First-principles data

unsupported (101) nanosheet comprising 6 cationic layers of t-HfO2 (P42/nmc), (hkl) on the 3.6 × 3.6 × 5.2 Å cell, 2 H2O taken up per face, 2 Gd replacing Hf plus 1 O vacancy per 45 Å² in-plane cell, dopants in the mid-film layers; r²SCAN+rVV10 (remark: not checked against measurements; the doped film is only metastable); energy of solution of bixbyite Gd2O3 with formation of monoclinic HfO2 -0.442 eV per Gd